With r2SCAN+rVV10, we obtain for RuCrSb4 (space group P2/m, No. 10) a density of 8.03 g/cm3, a decomposition energy (negative if stable) of 36 meV atom⁻¹, a cohesive energy Ec of 3.77 eV/atom and a density of states at the Fermi level of 0.22 per eV per atom.

Calculations on MoFe3N4 (space group Pm-3m, No. 221) with DFT-r2SCAN yield a magnetic moment per atom of 0.00 μB per atom.

With DFT-PBE, we obtain for Ir5Hf3B2 (space group P4/mbm, No. 127) a computed E_gap of 0.00 eV.

With r2SCAN+rVV10, we obtain for Co2MgCs2Se4 (space group P4_2/nnm, No. 134) a formation energy of -0.96 eV/atom.

Calculations on osmium tetraphosphide (space group C2/c, No. 15) with DFT-r2SCAN yield a mean atomic volume of 16.0 A^3/atom.

With r2SCAN+U, we obtain for CrMn2Mg2O8 (space group Cm, No. 8) a computed E_gap of 1.02 eV.

With DFT-r2SCAN, we obtain for PtIrLaGeSi (space group P4/nmm, No. 129) a formation energy of -1.11 eV/atom.

Calculations on barium diazide (space group P2_1/m, No. 11) with DFT-r2SCAN yield a mean atomic volume of 16.2 A^3/atom.

With DD-r2SCANH with spin-orbit coupling, we obtain for OsMg3H6 (space group Amm2, No. 38) a DD-r2SCANH minimum direct gap minus fundamental gap of 0.78 eV.

Calculations on AgLuOSe (space group P4/nmm, No. 129) with r2SCAN+rVV10 yield a formation energy of -2.12 eV/atom.

Calculations on Lu3CsO5 (space group Pnma, No. 62) with r2SCANh yield a formation energy of -3.44 eV/atom.

Calculations on Sb2TeSe2 (space group R3m) with HSE06+D3 yield a formation energy of -0.22 eV/atom.